We ran GGA-PBEsol on the (110) surface plane of cubic potassium antimonide (8.9 Å thick film) and found that its electron affinity is 2.68 eV. When K3Sb (cubic, Fm-3m) is measured, the electron affinity is 0.9 eV (p-type).
When the (10-11) surface plane of rubidium oxide (space group R-3m, rhombohedral) (7.3 Å thick film) is calculated with HSE06@PBE, the electron affinity is 1.32 eV.
We ran r²SCAN on the (010) surface of ZrGe2SiO8 (space group Cmmm) (9.6 Å film) and found that its electron affinity is 4.72 eV.
When a sheet of Bi4S3Te3 (space group Cm) (1 layer) is calculated with r2SCAN+rVV10 (remark: doubtful), the electron affinity is 4.25 eV.
We ran PBE+D4 on the (100) surface of CdZn2S2Se (space group Imm2) (4.0 Å film) and found that its electron affinity is 3.52 eV.
We ran GGA-PBEsol on the (010) surface of SnSi2Ge3 (space group Imm2) (6.1 Å film, hydrogen-capped) and found that its electron affinity is 3.37 eV.
When the (11-20) surface plane of wurtzite aluminum phosphide (9.7 Å thick film) is calculated with HSE, the electron affinity is 3.69 eV.
We ran PBE+D3(BJ) on a free-standing 2D crystal of V2TaAsS6 (space group Cm, monoclinic) (1L) (remark: doubtful) and found that its electron affinity is 3.62 eV.
When the (11-20) surface of TlBiSeTe (space group R3m) (6.6 Å film) is calculated with GGA-PBEsol, the electron affinity is 4.18 eV.
We ran GGA-PBE on the (11-20) surface plane of PbAs2O6 (space group P-31m, trigonal) (7.5 Å thick film) and found that its electron affinity is 4.39 eV.
We ran r²SCAN on a (111) film of SrF2 (about 10 Å thick, with Cl for the outermost F) and found that its electron affinity is 3.03 eV.
When the (11-20) surface of CdZnNF (space group P3m1) (8.5 Å film) is calculated with GGA-PBE, the electron affinity is 4.60 eV.